DFT results

Calculations on La₂SbN [P4/nmm] with r2SCAN+rVV10 yield a mean Bader charge on lanthanum atoms of 1.71 e, a mean Bader charge on antimony atoms of -1.68 e and a mean Bader charge on nitrogen atoms of -1.75 e. With r2SCAN meta-GGA, we obtain for Fe₁₂Lu₂P₇ [P6̄] a mean Bader charge on lutetium atoms of 1.66 e, a mean Bader charge on iron atoms of 0.34 e and a mean Bader charge on phosphorus atoms of -1.06 e. Calculations on Al₈Pd₄La [I4/mmm] with r2SCAN meta-GGA yield a mean Bader charge on lanthanum atoms of 1.35 e, a mean Bader charge on palladium atoms of -2.17 e and a mean Bader charge on aluminum atoms of 0.92 e. Calculations on La3SiN3Se2 [R-3] with r2SCAN meta-GGA yield a mean Bader charge on lanthanum atoms of 1.92 e, a mean Bader charge on silicon atoms of 3.14 e, a mean Bader charge on nitrogen atoms of -2.08 e and a mean Bader charge on selenium atoms of -1.33 e. Calculations on C₁₀H₁₄Cl₆Ga₂S₂ [C2/c] with r2SCAN+rVV10 yield a mean Bader charge on gallium atoms of 1.57 e, a mean Bader charge on carbon atoms of -0.07 e, a mean Bader charge on hydrogen atoms of 0.09 e, a mean Bader charge on sulfur atoms of -0.04 e and a mean Bader charge on chlorine atoms of -0.61 e. With r2SCAN meta-GGA, we obtain for InZrHfC [R3m] a mean Bader charge on hafnium atoms of 1.65 e, a mean Bader charge on zirconium atoms of 1.50 e, a mean Bader charge on indium atoms of -0.89 e and a mean Bader charge on carbon atoms of -2.26 e. With r2SCAN+rVV10, we obtain for EuCs₃P₂S₈ [P2₁] a mean Bader charge on cesium atoms of 0.83 e, a mean Bader charge on europium atoms of 1.77 e, a mean Bader charge on phosphorus atoms of 1.66 e and a mean Bader charge on sulfur atoms of -0.95 e. With r2SCAN+rVV10, we obtain for C₁₄H₂₀Cl₂N₂Na₂O₇S₂ [C2] a mean Bader charge on chlorine atoms of -0.05 e.